Computed values

RPBE//rev-vdW-DF2 run on reaction Ru(hfac)2(CO)2* → Ru(hfac)(CO)2* + hfac* on Ru(0001) precovered with 5.0 O per nm², 1.59 nm² cell, hfac: hexafluoroacetylacetonate (remark: the barrier may be too high, as the path starts above the reactants' lowest state; any barrier to entering the layer is left out; DFT didn't follow the whole path) finished: transition-state level on the energy profile, with the gas-phase reactant as zero = 2.63 eV
optB88-vdW//rev-vdW-DF2 run on the reaction HI* → H* + I* on Rh(111) precovered with 1.3 hfac per nm², 1.57 nm² cell, hfac: hexafluoroacetylacetonate (remark: the same calculation in rev-vdW-DF2 missed its lab check on clean surfaces' barriers; any barrier to entering the layer is left out; the saddle is mainly another motion than the bond's breaking) finished: transition-state level on the energy profile, with the gas-phase reactant as zero = -0.94 eV
rev-vdW-DF2 run on the reaction Ir(EtCp)(CO)2* → Ir(cyclo[C(CHCH3)CHCHCHCH])(CO)2* + H* on Ir(111) precovered with 5.6 CO per nm², 1.61 nm² cell (remark: this method missed its lab check on clean surfaces' barriers; any barrier to entering the layer is left out) finished: transition-state level on the energy profile, with the gas-phase reactant as zero = -1.92 eV
r²SCAN+rVV10//rev-vdW-DF2 run on MoCl₅(ads) → MoCl₄(ads) + Cl(ads) on Mo(321) at a H precoverage of 10.8 nm⁻², in-plane cell area 1.11 nm² (remark: the same calculation in rev-vdW-DF2 missed its lab check on clean surfaces' barriers; the saddle has no imaginary mode on a rigid slab; the layer rearranges into a higher form than its reference, and a lower one may exist; any barrier to entering the layer is left out; further bonds break past the saddle) finished: transition-state level on the energy profile, with the gas-phase reactant as zero = -5.60 eV
RPBE//rev-vdW-DF2 run on reaction SiCl4* → SiCl3* + Cl* on Si-terminated PtSi(011) (axes b < a < c) precovered with 3.8 CH2CHCH2 per nm², in-plane cell area 1.58 nm² (remark: the barrier may be too high, as the path starts above the reactants' lowest state; the barrier may be too low, as DFT didn't follow the whole path) finished: transition-state level on the energy profile, with the gas-phase reactant as zero = 1.18 eV
RPBE//rev-vdW-DF2 run on reaction Ti(N(CH3)2)3(Cp)* → Ti(cyclo[CCHCHCHCH])(N(CH3)2)3* + H* on Si-terminated C54-TiSi2(111) precovered with 7.7 CH3 per nm², in-plane cell area 1.82 nm² (remark: the barrier may be too high, as the path starts above the reactants' lowest state; the surface itself rearranges; the layer rearranges into a higher form than its reference, and a lower one may exist) finished: transition-state level on the energy profile, with the gas-phase reactant as zero = 5.87 eV
RPBE//rev-vdW-DF2 run on reaction HI* → H* + I* on Si-terminated TaSi₂(101̄2) precovered with 7.9 Si per nm², in-plane cell area 1.53 nm² finished: transition-state level on the energy profile, with the gas-phase reactant as zero = 0.24 eV, change in apparent activation energy relative to the clean surface, both measured from the gas phase = 0.11 eV
rev-vdW-DF2 run on elementary step Al(CH₃CH(CH₂)CH₃)3(ads) → Al(CH₃CH(CH₂)CH₃)2(ads) + CH₃CH(CH₂)CH₃(ads) on Cl-precovered Al₃Sc(111) (mixed Al–Sc termination, 6.9 Cl nm⁻²), in-plane cell area 2.03 nm² (remark: this method missed its lab check on clean surfaces' barriers; the layer rearranges into a higher form than its reference, and a lower one may exist; any barrier to entering the layer is left out) finished: transition-state level on the energy profile, with the gas-phase reactant as zero = -0.07 eV
RPBE//rev-vdW-DF2 run on reaction CoCp(CO)2* → CoCp(CO)* + CO* on Si-terminated CoSi2(111) precovered with 6.1 Co per nm², in-plane cell area 1.49 nm² finished: transition-state level on the energy profile, with the gas-phase reactant as zero = -1.25 eV, change in apparent activation energy relative to the clean surface, both measured from the gas phase = -2.35 eV
optB88-vdW//rev-vdW-DF2 run on the reaction SiH4* → SiH3* + H* on Si-terminated tetragonal MoSi2(112) precovered with 8.1 Cl per nm², 1.24 nm² cell (remark: the same calculation in rev-vdW-DF2 missed its lab check on clean surfaces' barriers; the layer has a lower arrangement that the search missed; the surface itself rearranges; the layer rearranges into a higher form than its reference, and a lower one may exist; may include a further rebuilding of the surface; a lower path, on which other bonds change too, may exist) finished: transition-state level on the energy profile, with the gas-phase reactant as zero = 1.09 eV, change in apparent activation energy relative to the clean surface, both measured from the gas phase = 0.81 eV
optB88-vdW//rev-vdW-DF2 run on cleavage of SiH₂I₂* into SiHI₂* + H* on a tetragonal WSi₂(112) slab terminated by Si and pre-covered by 9.6 CO per nm², in-plane cell area 1.24 nm² (remark: the same calculation in rev-vdW-DF2 missed its lab check on clean surfaces' barriers; the layer has a lower arrangement that the search missed; the surface itself rearranges; counts from the reactant's rearranged layer; the search may have missed a lower arrangement of the layer; may include a further rebuilding of the surface; the layer is metastable; only an estimate, as no saddle converged; the top lies below the separated reactants or products) finished: transition-state level on the energy profile, with the gas-phase reactant as zero = 0.62 eV
rev-vdW-DF2 run on the reaction Co(acac)2* → Co(acac)* + acac* on Co/Si-terminated CoSi(100) precovered with 14.1 Si per nm², 1.56 nm² cell, acac: acetylacetonate (remark: this method missed its lab check on clean surfaces' barriers; the surface itself rearranges; DFT didn't follow the whole path) finished: transition-state level on the energy profile, with the gas-phase reactant as zero = -1.52 eV
r²SCAN+rVV10//rev-vdW-DF2 run on reaction Cu(hfac)(cod)* → Cu(hfac)* + cod* on Al-terminated θ-CuAl2(001) precovered with 1.6 hfac per nm², 1.83 nm² cell, cod: 1,5-cyclooctadiene, hfac: hexafluoroacetylacetonate (remark: the same calculation in rev-vdW-DF2 missed its lab check on clean surfaces' barriers; the barrier may be far too high, as the path may not begin at the reactant's lowest pose; the surface itself rearranges; the layer rearranges into a higher form than its reference, and a lower one may exist; further bonds break past the saddle) finished: transition-state level on the energy profile, with the gas-phase reactant as zero = -1.19 eV
RPBE//rev-vdW-DF2 run on reaction Ni(EtCp)2* → Ni(cyclo[C(CHCH3)CHCHCHCH])(EtCp)* + H* on Al/Ni-terminated NiAl(110) precovered with 7.3 CH3 per nm², in-plane cell area 1.64 nm² finished: transition-state level on the energy profile, with the gas-phase reactant as zero = 2.42 eV, change in apparent activation energy relative to the clean surface, both measured from the gas phase = 1.03 eV
r²SCAN+rVV10//rev-vdW-DF2 run on reaction SiH3N(CH3)2* → N(CH3)2* + SiH3* on Ni/Si-terminated NiSi(111) precovered with 3.5 N(CH3)2 per nm², in-plane cell area 1.16 nm² (remark: the same calculation in rev-vdW-DF2 missed its lab check on clean surfaces' barriers; the barrier may be far too high, as the path may not begin at the reactant's lowest pose; the layer rearranges into a higher form than its reference, and a lower one may exist; getting through the layer probably has a higher barrier) finished: transition-state level on the energy profile, with the gas-phase reactant as zero = 0.11 eV
r²SCAN+rVV10//rev-vdW-DF2 run on the reaction AlCl3* → AlCl2* + Cl* on Al-terminated Al3Ti(110) precovered with 17.9 Ti per nm², 1.4 nm² cell (remark: the same calculation in rev-vdW-DF2 missed its lab check on clean surfaces' barriers; the surface itself rearranges; the program warned about an electronic state) finished: transition-state level on the energy profile, with the gas-phase reactant as zero = -3.51 eV, change in apparent activation energy relative to the clean surface, both measured from the gas phase = -1.65 eV
r²SCAN+rVV10//rev-vdW-DF2 run on MoF₅(ads) → MoF₄(ads) + F(ads) on Mo₃Si(110) (Si termination, Si precoverage 17.7 nm⁻²), in-plane cell area 1.35 nm² (remark: the same calculation in rev-vdW-DF2 missed its lab check on clean surfaces' barriers; the barrier may be too high, as the path starts above the reactants' lowest state; the surface itself rearranges; the search may have missed a lower arrangement of the layer; the barrier may be too low, as DFT didn't follow the whole path) finished: transition-state level on the energy profile, with the gas-phase reactant as zero = -1.96 eV, change in apparent activation energy relative to the clean surface, both measured from the gas phase = 0.93 eV
RPBE//rev-vdW-DF2 run on reaction NiCp(NO)* → Ni(Cp)* + NO* on Si-terminated NiSi2(111) precovered with 5.2 CH3 per nm², in-plane cell area 1.15 nm² finished: transition-state level on the energy profile, with the gas-phase reactant as zero = 1.26 eV
r²SCAN+rVV10//rev-vdW-DF2 run on the reaction H2O* → OH* + H* on Si-terminated IrSi(011) (axes b < a < c) precovered with 15.3 Si per nm², 1.57 nm² cell (remark: the same calculation in rev-vdW-DF2 missed its lab check on clean surfaces' barriers; the layer is metastable) finished: transition-state level on the energy profile, with the gas-phase reactant as zero = -0.46 eV, change in apparent activation energy relative to the clean surface, both measured from the gas phase = 0.25 eV
r²SCAN+rVV10//rev-vdW-DF2 run on elementary step Rh(CH₂CHCH₂)(CO)₂* → Rh(CH₂CCH₂)(CO)₂* + H* on the I-precovered (7.6 per nm²) Si-terminated RhSi(011) surface of MnP type, axes b < a < c, in-plane cell area 1.58 nm² (remark: the same calculation in rev-vdW-DF2 missed its lab check on clean surfaces' barriers) finished: transition-state level on the energy profile, with the gas-phase reactant as zero = 2.46 eV
r²SCAN+rVV10//rev-vdW-DF2 run on the reaction Hf(CH3)2Cp2* → Hf(CH2)(CH3)Cp2* + H* on Hf/N-terminated HfN(100) (remark: the same calculation in rev-vdW-DF2 missed its lab check; the barrier may be too low, as DFT didn't follow the whole path) finished: transition-state level on the energy profile, with the gas-phase reactant as zero = -0.28 eV